First-principles data

| compound | space group | case | functional | remark | result |
|---|---|---|---|---|---|
| reaction HfCl₃I(g) + e⁻ → HfCl₂I⁺(g) + Cl⁻(g) + e⁻ | - | - | ωB97M-V//ωB97X-D3(BJ) | not checked against measurements | thermochemical threshold at 0 K 9.27 eV |
| amorphous mixed oxide of indium, gallium and zinc in the atomic proportions 2:1:1 | - | Zn atom (bonded to 4 O; 3.53 Å from the defect) at interstitial H (charge -1; as a hydroxyl; nearest metals Zn at 2.4 Å, Zn at 2.5 Å, In at 2.6 Å, In at 2.8 Å and In at 3.0 Å) | DFT-r2SCAN | such values missed their lab check; a learned potential made the glass; metals trap two of the electrons, and in HSE06 such forms are almost never as stable as charge +1 | QCC C_Q for Zn-67 -13.4 MHz; η_Q 0.09 |
| hydroxylated m-HfO₂(1̄11) slab with 2.3 singly coordinated and 2.3 bridge-bonded OH groups per nm² of surface | - | F atom (bonded to Xe) of intact adsorbed XeF2, areal coverage of 0.76 per square nanometer | r2SCAN ΔSCF on r2SCAN+rVV10 geometries | its lab check passed, but had no case like this; at best metastable, as a reacted form is lower; less sure, as electrons probably drifted into a level that the hole pulls down | fluorine 1s ionisation energy referred to the adsorbate-free surface's vacuum level after calibration against a single measured line 690.26 eV |
| an isolated pair of neutral Lu and Os atoms | - | lowest electronic state found, the interaction energy over the bare nuclei's repulsion | scalar-relativistic r2SCAN | not checked against measurements | φ(r = 1 Å) 0.00333 |
| aqueous cleavage of the In-O bond of In(OH)2(H2O)-OZn(OH)(H2O)2 (a cluster model of an oxide of In, Ga, Zn or Sn, such as IGZO or ITO) by HF with H3O⁺ | - | 3 additional explicit water molecules, 1 M preassociated etchant, incoming ligand binds to the metal first | PBE0-D3(BJ)/SMD//B3LYP-D4 | this method missed its lab check; the change with temperature is unreliable; the metal has fewer neighbors than in many solids, so may react far more easily than its film; the metal may hold too few waters; ωB97M-V's barriers on metals are below measured ones; forms with a further bridge, which can be much lower, were left out | log10 of the per-bond transition state theory rate in s⁻¹ at 80 °C with 1 M preformed etchant complex 7.0 |
| zinc-blende boron arsenide | - | arsenic-hydrogen pair (As(B)–Hᵢ), energetically preferred configuration in each charge state | DFT-HSE06 | not checked against measurements | lowest eigenvalue of the elastic dipole tensor in charge state 0 (positive for lattice expansion) 15.2 eV; median of the three elastic dipole tensor eigenvalues for the defect with charge 0 (positive when the crystal tends to expand) 19.4 eV; largest eigenvalue of the defect force-dipole tensor at charge 0 (positive when the defect expands the lattice) 19.4 eV |
| amorphous SiO2 with 4.1 OH per nm² | - | surface O atom (bonded to Si, and to Ga of the adsorbate; 0.6 Å below the adsorbate-free surface's top heavy atom; one of 2 alike) beside the adsorbed product of the step O-H* + (O)2GaEt* → (O)3Ga* + C2H6 (earlier: GaEt3 binds at O-H and loses Et as C2H6, then the grafted group loses Et as C2H6 to another O-H), coverage 0.69 per nm² | PBEsol ΔSCF on r2SCAN+rVV10 geometries | its lab check passed, but had no case like this; one small patch, and a learned potential made the glass; the surface is metastable, as it has a lower form; the product may have lower forms | oxygen 1s ionisation energy referred to the adsorbate-free surface's vacuum level after calibration against a single measured line 537.94 eV; O 1s core-level shift with respect to the substrate line -0.22 eV |
| α-quartz germanium dioxide | - | fluorine on the oxygen site (F(O)), 0 charge state, S = 1/2, symmetry close to C1 | DD-PBE0 on HSE06 geometries | this charge is never the stable one | spin population summed over all F atoms 0.10 electrons; spin population summed over all Ge atoms 0.52 electrons; spin population summed over all O atoms 0.38 electrons |
| Li₂PdSb | F4̄3m | r2SCAN-optimized geometry | HSE06 + Boltzmann transport with a constant relaxation time | the same calculation in r2SCAN missed its lab check on Hall coefficients for a constant mean free path | ordinary low-field Hall coefficient R_H at 295 K (negative for electrons) 2.19 ×10⁻¹⁰ m³/C |
| one substitutional aluminum atom on the titanium sublattice 0.6 Å beneath the Si/Ti-terminated (131) facet of TiSi₂ in the C54 structure | - | lattice parameters a < b < c | r2SCAN+rVV10 on rescaled rev-vdW-DF2 geometries | the same calculation in rev-vdW-DF2 missed its lab check on pure metals | E_sub (Al replacing Ti, solid Al and Ti as references) 2.19 eV; E_segr from a like site at 4.6 Å depth to this site (negative if exothermic) -0.65 eV |
| Sb-doped m-HfO₂ (P21/c), 18.8 cat% Sb, with 4.69% compensating O vacancies | - | fully relaxed, single Hf₂₆Sb₆O₆₁ SQS | r2SCAN+rVV10 | not checked against measurements | theoretical band gap (counting any defect levels) 2.12 eV |
| gaseous VCp | - | name: (cyclopentadienyl)vanadium | r2SCAN-D4//ωB97X-D3(BJ) | the triplet is spin-contaminated, so the true gap may differ much | E_el(S = 1) − E_el(S = 2) 0.54 eV |
| michenerite (BiPdTe) | - | r2SCAN-optimized geometry | r2SCAN+SOC + Boltzmann transport with a constant relaxation time | the same calculation in r2SCAN missed its lab check on Hall coefficients for a constant mean free path; without dispersion, so weakly bound layers or chains may lie too far apart; the mean Hall coefficient's sign depends on the scattering that is assumed | ordinary low-field Hall coefficient R_H at 295 K (negative for electrons) -1.54 ×10⁻¹⁰ m³/C |
| electron-induced loss of a singly charged chlorine cation from gas-phase BCl₃(NH₃) leaving neutral BCl₂(NH₃) and 2 free electrons | - | - | PBE0-D3(BJ)//ωB97X-D3(BJ) | not checked against measurements | thermochemical threshold at 0 K 17.85 eV |
| amorphous SiOₓ with x = 1.75 (modelled as Si40O70) | - | reaction Si-O + H2O → Si-OH + H-O of one molecule with one Si-O bond, at one 1.62 Å bond picked as typical, with the attacked Si bonded to 4 O, and the leaving O to 2 Si at an angle of 127° to the bond | r2SCAN+rVV10 | the glass is a bond-switching model | theoretical Γ-point band gap of the cell before the molecule is introduced 4.81 eV; theoretical Γ-point band gap of the supercell in the pre-reaction complex 4.83 eV; theoretical Γ-point band gap of the cell at the transition state 4.89 eV; theoretical E_g(Γ) of the product cell 4.90 eV |
| gas-phase dissociative ionization e⁻ + BMe2(PH3) → BMe(PH3) + CH3⁺ + 2 e⁻ | - | - | CCSD(T)//ωB97X-D3(BJ) | not checked against measurements; a ground state's spin is unsure | thermochemical threshold at 0 K 13.72 eV |